Computed values

PBEsol gives CuAgIn$_4$Sn$_4$ (#38) (remark: doubtful: the cell and its end members may not have kept one structure) an energy of mixing from AgIn2Sn2 and CuIn2Sn2 in the Fmm2 structure of 11.16 meV/atom.
LDA gives GeAlSbSe (#156) a hole mass (harmonic mean over directions) of 0.189 m_e, a shear modulus (Hill average) of 18.00 GPa, a Young's modulus (Hill average) of 44.97 GPa, an elastic constant C11 of 97.38 GPa and an elastic constant C12 of 23.19 GPa.